{"compound": "Rh₃Zn", "space_group": "#194", "method": "r2SCAN", "a [angstrom]": 5.361, "c-axis length [angstrom]": 4.387}
{"compound": "Cd3Zn3Se2Te4", "space_group": "Pm", "system": "P substituting for Se (next to 4 Cd), 1 in 4", "method": "r2SCAN", "a [angstrom]": 7.510, "b [angstrom]": 4.354, "c-axis length [angstrom]": 10.77, "average distance from the dopant site to its 4 nearest neighbors [angstrom]": 2.500, "ΔV_atom/V_atom [%]": -1.168}
{"compound": "La₃Sn₄Bi", "space_group": "#140", "system": "Ga on the Sn site, 1 in every 16 substituted", "method": "r2SCAN", "a [angstrom]": 8.766, "c-axis length [angstrom]": 12.59, "average distance from the dopant site to its 9 nearest neighbors [angstrom]": 3.261, "ΔV_atom/V_atom [%]": -0.847}
{"compound": "WVS₂Te₂", "space_group": "#187", "system": "In on the vanadium site, 1 in every 4 substituted", "method": "r2SCAN+D3(BJ)", "a [angstrom]": 3.452, "c-axis length [angstrom]": 12.54, "average distance from the dopant site to its 6 nearest neighbors [angstrom]": 2.609, "ΔV_atom/V_atom [%]": 1.598}